{"compound": "HfTi3N2", "space_group": "Amm2", "method": "the Boltzmann equation for a metal (r2SCAN, scaled by Ziman's formula, with PBEsol's spin-orbit correction)", "r2SCAN Ziman electron-phonon resistivity at 77 K, SOC-corrected where applicable [μΩ cm]": 2.30}
{"compound": "V2TaC", "space_group": "Cmcm", "method": "the bands' velocities (r2SCAN, with PBEsol's spin-orbit correction)", "unscreened plasma frequency ωp from the r²SCAN functional [eV]": 3.90}
{"compound": "GaMnCuS3", "space_group": "Cm", "system": "temperature: 300, mass of: S, mass: 79.0", "method": "Boltzmann equation in r2SCAN, with S's mass set to 79", "mean relative phonon linewidth at room temperature (BTE, r2SCAN, one element's mass changed) [%]": 2.01, "share of κ_lat due to interband phonon tunnelling at room temperature (r2SCAN, Boltzmann equation, mass substitution on one element) [%]": 1.58, "relative weight of four-phonon processes in the scattering of heat-conducting phonons at room temperature after changing the mass of one atomic species (r2SCAN Boltzmann transport) [%]": 13.3, "mean free path Λ50 at which the normalized cumulative κ_lat reaches 0.5 (r²SCAN BTE, one element's mass modified, T = 300 K) [nm]": 117.7}
{"compound": "Ca2K2Si2O7", "space_group": "P-31m", "method": "r2SCAN meta-GGA", "E_form [eV/atom]": -2.96}
{"compound": "SnZr3O", "space_group": "Cmcm", "method": "the Boltzmann equation for a metal (r2SCAN, scaled by Ziman's formula, with PBEsol's spin-orbit correction)", "r2SCAN Ziman electron-phonon resistivity at 77 K, SOC-corrected where applicable [μΩ cm]": 11.33}
{"compound": "HfB", "space_group": "Cmcm", "system": "spin-orbit: if heavy", "method": "Eliashberg theory (on r2SCAN's linear response, with PBEsol's spin-orbit correction)", "ξ0 (clean limit, r2SCAN + any SOC correction) [nm]": 3650, "λep⟨(ħω)²⟩ in r²SCAN, including any correction for spin–orbit coupling [meV²]": 505}
{"compound": "Ni3Mg2O5", "space_group": "Immm", "method": "r2SCAN+U", "volume [Å³/atom]": 9.2}
{"compound": "Gd2CuO4", "space_group": "I4/mmm", "system": "(105) surface", "method": "r2SCAN meta-GGA", "remark": "may be polar", "surface energy per unit area [J m-2]": 1.12}